Computed values

At the DFT (PBEsol) level, MoCu8 [No. 139] shows a formation enthalpy of 0.2 eV atom⁻¹. At the r2SCAN+rVV10 level, CoCu4Ag4 [No. 139] (remark: not the ground state; doubtful: it includes the strain energy of another functional's geometry) shows a formation enthalpy of 0.2 eV atom⁻¹. At the AM05 level, Mg2ZnBN3 [No. 194] shows a formation enthalpy of -0.8 eV atom⁻¹. According to SevenNet-0 (machine-learned potential), SrScAgSSe2 [No. 63] has a formation enthalpy of -1.4 eV atom⁻¹. According to DFT-LDA, PdAuIn [No. 107] (remark: doubtful: it includes the strain energy of another functional's geometry) has a formation enthalpy of -0.3 eV atom⁻¹. According to r2SCAN+rVV10, ZrTiSnSe6 [P3m1] has a formation enthalpy of -1.1 eV atom⁻¹. At the rev-vdW-DF2 level, H4Hg2P2BrCl [No. 25] shows a formation enthalpy of -0.2 eV atom⁻¹. At the rMS-RPBEl level, La2Pd3CuSi4 [P-4m2] (remark: doubtful: it includes the strain energy of another functional's geometry) shows a formation enthalpy of -0.8 eV atom⁻¹. At the DFT-LDA level, CO2 [No. 136] (initial symmetry P42/mnm) (remark: doubtful: it includes the strain energy of another functional's geometry) shows a formation enthalpy of -1.4 eV atom⁻¹. According to PET-OMat-S (machine-learned potential), VFe6Ni7 [No. 123] has a formation enthalpy of -0.1 eV atom⁻¹. According to PET-OMat-S (machine-learned potential), V2Nb3MoC4 [P3m1] has a formation enthalpy of -0.2 eV atom⁻¹. At the MACE-MPA-0 (machine-learned potential) level, In3AsSb2 [No. 164] (ordered, space group P-3m1, 17% unlike pairs) shows a formation enthalpy of 0.0 eV atom⁻¹.